Ca migration by the vacancy mechanism in WSi2 (space group I4/mmm) (on Si's site, paired with a vacancy of Si) was studied in r²SCAN (remark: not checked against measurements; may not be converged with the cell's size), where its solute–vacancy binding enthalpy at 0 K (positive when the pair is bound) equals 0.89 eV.
Within PBEsol on r2SCAN geometries, vacancy-mediated rhodium diffusion in zirconium carbide (space group Fm-3m) (replacing zirconium, with a zirconium-site vacancy as its partner) (remark: not checked against measurements) is found to have a solute–vacancy binding enthalpy at 0 K (positive when the pair is bound) of 2.81 eV.
Fe migration by the vacancy mechanism in W2C (space group P-31m) (on W's site, paired with a vacancy of W) was studied in RPBE on r2SCAN geometries (remark: not checked against measurements), where its solute–vacancy binding enthalpy at 0 K (positive when the pair is bound) equals 0.23 eV.
Within RPBE on r2SCAN geometries, V migration by the vacancy mechanism in NbB2 (space group P6/mmm) (on Nb's site, paired with a vacancy of Nb) (remark: not checked against measurements) is found to have a solute–vacancy binding enthalpy at 0 K (positive when the pair is bound) of -0.02 eV.
Within r²SCAN, Ca migration by the vacancy mechanism in Ni2Al3 (space group P-3m1) (on Al's site, paired with a vacancy of Al) (remark: not checked against measurements; the host rearranges differently round the pair and the lone vacancy) is found to have a solute–vacancy binding enthalpy at 0 K (positive when the pair is bound) of 2.37 eV.
Within r²SCAN, vacancy-mediated zinc diffusion in ruthenium monosilicide (space group Pm-3m) (replacing silicon, with a silicon-site vacancy as its partner) (remark: not checked against measurements; may not be converged with the cell's size) is found to have a solute–vacancy binding enthalpy at 0 K (positive when the pair is bound) of -0.30 eV.
Vacancy-mediated scandium diffusion in Ta2AlC (space group P63/mmc) (starting from Sc_Al + V_Al, lowest-energy pair with Sc moved to the Ta site) was studied in r²SCAN (remark: not checked against measurements; the host rearranges differently round the pair and the lone vacancy), where its solute–vacancy binding enthalpy at 0 K (positive when the pair is bound) equals 0.12 eV.
Within PBEsol on r2SCAN geometries, Pd migration by the vacancy mechanism in MoN (space group Pnma) (on Mo's site, paired with a vacancy of Mo, axes b < c < a) (remark: not checked against measurements; the perfect host can distort, which makes this less sure; a structure wasn't relaxed in its final electronic state) is found to have a solute–vacancy binding enthalpy at 0 K (positive when the pair is bound) of 0.24 eV.
Within optB86b-vdW on r2SCAN geometries, vacancy-mediated calcium diffusion in nickel monoaluminide (space group Pm-3m) (replacing aluminum, with an aluminum-site vacancy as its partner) (remark: not checked against measurements; in the lowest pair an atom of Ni has filled the Al vacancy and left its own site empty) is found to have a solute–vacancy binding enthalpy at 0 K (positive when the pair is bound) of 0.64 eV.
Sn migration by the vacancy mechanism in RhAl (space group Pm-3m) (on Al's site, paired with a vacancy of Al) was studied in PBEsol on r2SCAN geometries (remark: not checked against measurements), where its solute–vacancy binding enthalpy at 0 K (positive when the pair is bound) equals 0.42 eV.
Vacancy-mediated beryllium diffusion in dinickel silicide (space group Pnma) (substitutional on the Ni site, paired with a Ni vacancy, b < a < c setting) was studied in RPBE on r2SCAN geometries (remark: not checked against measurements), where its solute–vacancy binding enthalpy at 0 K (positive when the pair is bound) equals 0.13 eV.
Vacancy-mediated platinum diffusion in ditantalum nitride (space group P-31m) (replacing tantalum, with a tantalum-site vacancy as its partner) was studied in RPBE on r2SCAN geometries (remark: not checked against measurements; the host rearranges differently round the pair and the lone vacancy), where its solute–vacancy binding enthalpy at 0 K (positive when the pair is bound) equals 0.44 eV.